A neutral Au vacancy (next to 3 In and 6 Sc) in ScAuIn (space group P-62m) (27-atom cell) was studied in DFT-HSE06, where its density of states within about 0.4 eV of the Fermi level equals 0.291 states/eV per atom.